{"formula": "amorphous SiO2 with 4.1 OH per nm²", "case": "reaction O-H* + Sn(NMe2)4 → O-Sn(NMe2)3* + HNMe2 (first ligand exchange), 1.45 nm² cell", "xc": "ωB97M-V//r²SCAN+rVV10", "remark": "not checked against measurements; one patch of a glass that a learned potential made", "E_ads before reaction (negative = bound) [eV]": -1.49, "reaction energy from separated reactants to separated products [eV]": -1.53, "reaction energy at the most stable site found, from separated reactants to separated products [eV]": -1.61, "reaction energy from separated reactants to adsorbed products, before desorption [eV]": -1.97, "desorption energy of the gaseous product [eV]": 0.44}
{"formula": "H-terminated Si(001)-(2×1) under +3.0% in-plane strain", "case": "reaction BH3(g) + H* → BH2* + H2(g) (exchange with a surface group; the two bonds swap partners) at a surface Si atom, surface supercell of 2.51 nm²", "xc": "RPBE//r²SCAN+rVV10", "remark": "not checked against measurements", "E_ads before reaction (negative = bound) [eV]": -0.50, "reaction energy from separated reactants to separated products [eV]": 0.07, "reaction energy from separated reactants to adsorbed products, before desorption [eV]": 0.11, "desorption energy of the gaseous product [eV]": -0.04}